Calculated properties

With rev-vdW-DF2, we obtain for a (11-20)-oriented rhombohedral IrCuS2 surface (R-3m) (film thickness 14.3 Å) (remark: doubtful: it includes the strain energy of another functional's geometry) a specific surface energy of 1.20 J m-2. Calculations on a (11-20)-oriented rhombohedral BiAuPd4Mg2 surface (R-3m) (film thickness 11.3 Å) with PET-OMat-S (machine-learned potential) yield a specific surface energy of 0.81 J m-2.